(101) wall between head-to-tail 90° domains in the polar o-phase (Pca21) of ZrO$_{2}$, a twin that exchanges a and c, by the operation (c,-b,a) / HSE06 on r²SCAN+rVV10 geometries (remark: not checked against measurements) / E$_{DW}$ 545.9 mJ/m² / energy barrier for collective wall migration by one step (O remains in its cation tetrahedron) 32.7 mJ/m²
180° polarization domain wall on (21$\bar{3}$0) in wurtzite-structure GaN, an IDB* with a kink every 2½ cells, whose step moves those kinks, at +5% biaxial strain across the polar axis / r²SCAN+rVV10 (remark: not checked against measurements) / E$_{DW}$ 284 mJ/m² / barrier to domain-wall propagation by one step, whole wall moving together 148.1 mJ/m² / threshold field for barrier-free displacement of the whole domain wall at 0 K 21 MV/cm / polarization difference across the domain wall 234.5 μC cm⁻²
180° polarization domain wall on (31$\bar{4}$0) in wurtzite-structure ZnO, an IDB* with a kink every 3½ cells, whose step moves those kinks, at +1% biaxial strain across the polar axis / r²SCAN (remark: not checked against measurements) / E$_{DW}$ 172.3 mJ/m² / barrier to domain-wall propagation by one step, whole wall moving together 55.3 mJ/m² / polarization difference across the domain wall 160.7 μC cm⁻²
180° polarization domain wall on (11$\bar{2}$0) in wurtzite-structure ZnS, the armchair inversion boundary, at +2% biaxial strain across the polar axis / PBEsol (remark: not checked against measurements) / E$_{DW}$ 153.1 mJ/m² / barrier to domain-wall propagation by one step, whole wall moving together 121.4 mJ/m² / polarization difference across the domain wall 122.8 μC cm⁻²
180° DW on (100) in tetragonal PbTi$_{0.917}$Zr$_{0.083}$O$_{3}$, one random arrangement of 180 sites / r²SCAN+rVV10 (remark: not checked against measurements; the walls aren't all flat) / E$_{DW}$ 193 mJ/m² / mean areal energy barrier for flat-wall motion over one step 103 mJ/m²
180° ferroelectric domain wall parallel to (110) in the polar orthorhombic (Pca2_1) phase of Hf$_{0.75}$Zr$_{0.25}$O$_{2}$, with the tetragonal pattern kept and the polar layers in register, cations ordered with one Zr in each 12-atom cell / LDA on r²SCAN+rVV10 geometries (remark: not checked against measurements; the cell's two walls differ) / E$_{DW}$ 363.8 mJ/m² / energy barrier for collective wall migration by one step (O remains in its cation tetrahedron) 75.8 mJ/m²
180° polarization domain wall on (11$\bar{2}$0) in wurtzite-structure BeO, the armchair inversion boundary, at +4% biaxial strain across the polar axis / LDA on r²SCAN+rVV10 geometries (remark: not checked against measurements) / E$_{DW}$ 233.8 mJ/m² / barrier to domain-wall propagation by one step, whole wall moving together 246.4 mJ/m²
180° polarization domain wall on (10$\bar{1}$0) in wurtzite-structure Al$_{0.796}$Sc$_{0.204}$N, the zigzag inversion boundary IDB*, one random arrangement of 216 sites / r²SCAN on r²SCAN+rVV10 geometries (remark: not checked against measurements) / E$_{DW}$ 183 mJ/m²
the 180° domain wall on (11-20) in wurtzite SiC, the armchair inversion boundary, at +4% biaxial strain across the polar axis / r²SCAN+rVV10 (remark: not checked against measurements) / E$_{DW}$ 443.7 mJ/m² / barrier to domain-wall propagation by one step, whole wall moving together 502.4 mJ/m² / threshold field for barrier-free displacement of the whole domain wall at 0 K 33 MV/cm / polarization difference across the domain wall 353.5 μC cm⁻²
180° polarization domain wall on (11$\bar{2}$0) in wurtzite-structure InN, the armchair inversion boundary, at -4% biaxial strain across the polar axis / PBEsol (remark: not checked against measurements; one structure has almost no gap) / E$_{DW}$ 298 mJ/m² / barrier to domain-wall propagation by one step, whole wall moving together 314.3 mJ/m²
180° ferroelectric domain wall parallel to (010) in the polar orthorhombic (Pca2_1) phase of HfO$_{2}$, with the tetragonal pattern reversed and the polar layers in register, which is locally Pbca, strained across the polar axis by 0% along a and +3% along b / r²SCAN+rVV10 (remark: not checked against measurements) / E$_{DW}$ -10.9 mJ/m² / energy barrier for collective wall migration by one step (O remains in its cation tetrahedron) 610.0 mJ/m² / intrinsic coercive field for rigid wall motion at 0 K, with O atoms staying within their cation tetrahedra 42 MV/cm / change of P across the DW, with O remaining inside its cation tetrahedron 99.9 μC cm⁻² / excess thickness due to the domain wall -2 pm
180° polarization domain wall on (11$\bar{2}$0) in wurtzite-structure Al$_{0.958}$Sc$_{0.042}$N, the armchair inversion boundary, one random arrangement of 240 sites / HSE06 on r²SCAN+rVV10 geometries (remark: not checked against measurements) / E$_{DW}$ 273 mJ/m² / mean areal energy barrier for flat-wall motion over one step 290 mJ/m²
(101) wall between head-to-tail 90° domains in the polar o-phase (Pca21) of Hf$_{0.5}$Zr$_{0.5}$O$_{2}$, a twin that exchanges a and c, by the operation (c,-b,a), cations ordered in planes that alternate along b / r²SCAN+rVV10 (remark: not checked against measurements) / E$_{DW}$ 605 mJ/m² / energy barrier for collective wall migration by one step (O remains in its cation tetrahedron) 98.3 mJ/m² / intrinsic coercive field for rigid wall motion at 0 K, with O atoms staying within their cation tetrahedra 9.2 MV/cm / change of P across the DW, with O remaining inside its cation tetrahedron 75.0 μC cm⁻² / excess thickness due to the domain wall 3 pm
180° polarization domain wall on (10$\bar{1}$0) in wurtzite-structure MgSe, the zigzag inversion boundary IDB* / LDA on r²SCAN+rVV10 geometries (remark: not checked against measurements) / E$_{DW}$ 81 mJ/m² / barrier to domain-wall propagation by one step, whole wall moving together 172.5 mJ/m²
the 180° domain wall on (11-20) in wurtzite Al0.583In0.417N, the armchair inversion boundary, one random arrangement of 240 sites / r²SCAN+rVV10 (remark: not checked against measurements) / E$_{DW}$ 278 mJ/m² / mean areal energy barrier for flat-wall motion over one step 313 mJ/m²
180° DW on (110) in tetragonal BaTiO$_{3}$, at -3% biaxial strain across the polar axis / PBEsol (remark: not checked against measurements) / E$_{DW}$ 42.8 mJ/m² / barrier to domain-wall propagation by one step, whole wall moving together 109.6 mJ/m² / polarization difference across the domain wall 110.7 μC cm⁻²
180° polarization domain wall on (11$\bar{2}$0) in wurtzite-structure Zn$_{0.833}$Mg$_{0.167}$O, the armchair inversion boundary, one random arrangement of 240 sites / LDA on r²SCAN+rVV10 geometries (remark: not checked against measurements) / E$_{DW}$ 211 mJ/m² / mean areal energy barrier for flat-wall motion over one step 137 mJ/m²
the 180° domain wall on (21-30) in wurtzite Al0.833B0.167N, an IDB* with a kink every 2½ cells, whose step moves those kinks, one random arrangement of 216 sites / HSE06 on r²SCAN+rVV10 geometries (remark: not checked against measurements; a lower form on the path isn't counted) / E$_{DW}$ 296 mJ/m²
the 180° domain wall on (31-40) in wurtzite AlN, an IDB* with a kink every 3½ cells, whose step moves those kinks, at +5% biaxial strain across the polar axis / r²SCAN (remark: not checked against measurements) / E$_{DW}$ 209.4 mJ/m² / barrier to domain-wall propagation by one step, whole wall moving together 84.2 mJ/m² / polarization difference across the domain wall 223.0 μC cm⁻²
180° polarization domain wall on (10$\bar{1}$0) in wurtzite-structure Al$_{0.667}$Sc$_{0.167}$Y$_{0.167}$N, the zigzag inversion boundary IDB*, one random arrangement of 216 sites / LDA on r²SCAN+rVV10 geometries (remark: not checked against measurements) / E$_{DW}$ 153 mJ/m² / mean areal energy barrier for flat-wall motion over one step 353 mJ/m²
the 180° domain wall on (10-10) in wurtzite Zn0.750Ca0.250O, the zigzag inversion boundary IDB*, one random arrangement of 216 sites / r²SCAN+rVV10 (remark: not checked against measurements) / E$_{DW}$ 104 mJ/m² / mean areal energy barrier for flat-wall motion over one step 167 mJ/m²
the 180° domain wall on (11-20) in wurtzite Al0.750Sc0.125B0.125N, the armchair inversion boundary, one random arrangement of 240 sites / r²SCAN+rVV10 (remark: not checked against measurements) / E$_{DW}$ 199 mJ/m² / mean areal energy barrier for flat-wall motion over one step 170 mJ/m²
the 180° domain wall on (10-10) in wurtzite Al0.167Sc0.417Ga0.417N, the zigzag inversion boundary IDB*, one random arrangement of 216 sites / LDA on r²SCAN+rVV10 geometries (remark: not checked against measurements) / E$_{DW}$ 169 mJ/m² / mean areal energy barrier for flat-wall motion over one step 267 mJ/m²
180° ferroelectric domain wall parallel to (010) in the polar orthorhombic (Pca2_1) phase of Hf$_{0.750}$Ce$_{0.250}$O$_{2}$, with the tetragonal pattern reversed and the polar layers in register, which is locally Pbca, one random arrangement of 168 sites / r²SCAN on r²SCAN+rVV10 geometries (remark: not checked against measurements) / E$_{DW}$ -4 mJ/m² / mean barrier for the wall to move one step, held flat (with oxygen crossing the cation plane) 369 mJ/m²